Zr$_2$Cu$_3$Zn (space group P6$_3$/mmc) by r2SCAN => average partial charge on zirconium by Bader partitioning 1.20 e, average partial charge on copper by Bader partitioning -0.63 e, average partial charge on zinc by Bader partitioning -0.50 e
Sr$_6$Cu(CN$_2$)$_2$N$_3$ (space group P2$_1$/c) by r²SCAN shifted to the HSE06 gap => RI at 589 nm (39° from the c axis) 2.15, refractive index at 589 nm in a direction 41° from the a axis 2.28, refractive index along the b axis at 589 nm 2.56
C$_{13}$H$_{18}$N$_8$ (space group P$\bar{1}$) by r²SCAN+rVV10 => energy separation between the two highest valence bands 0.01 eV
Te (space group R$\bar{3}$m) by r²SCAN+rVV10 => stiffness matrix element C$_{11}$ 58.1 GPa, stiffness matrix element C$_{12}$ 18.1 GPa, stiffness matrix element C$_{13}$ 12.9 GPa, stiffness matrix element C$_{33}$ 30.2 GPa, stiffness matrix element C$_{44}$ 7.8 GPa, stiffness matrix element C$_{14}$ -0.8 GPa